DFT results

When Zr3AlC in Pm-3m is calculated with DFT (PBEsol), the formation energy from the elements is -0.58 eV/atom. We ran r2SCAN+rVV10 on TaNbRh2In in Cmcm (remark: doubtful: it includes the strain energy of another functional's geometry) and found that its formation energy from the elements is -0.43 eV/atom. When Ag2AuZn3 in R-3m is calculated with MACE-MPA-0 (machine-learned potential), the formation energy from the elements is -0.10 eV/atom. We ran DFT (PBEsol) on CdHg3Zn2S6 in P3m1 and found that its formation energy from the elements is -0.45 eV/atom. We ran WC on BaAuSn in P-6m2 and found that its formation energy from the elements is -0.72 eV/atom. When CTiV in P-3m1 (2 + 2 superlattice) is calculated with HSE06 hybrid DFT (remark: doubtful: it includes the strain energy of another functional's geometry), the formation energy from the elements is -0.67 eV/atom. When In3Ga2B2P7 in R3m is calculated with PET-OMAD-S (machine-learned potential), the formation energy from the elements is -0.02 eV/atom. When ordered GaP0.25As0.5Sb0.25 in R3m is calculated with DFT-LDA (remark: doubtful: it includes the strain energy of another functional's geometry), the formation energy from the elements is -0.25 eV/atom. When NaAg3TiS4 in P-43m is calculated with DFT (PBEsol), the formation energy from the elements is -0.73 eV/atom. When Al2Ga2SiO8 in C2/m is calculated with N12 (remark: doubtful: it includes the strain energy of another functional's geometry), the formation energy from the elements is -2.54 eV/atom. We ran BEEF-vdW on SrBe2P2 in P-3m1 and found that its formation energy from the elements is -0.68 eV/atom. We ran MACE-MPA-0 (machine-learned potential) on LiAl2NbO6 in R3 and found that its formation energy from the elements is -2.82 eV/atom.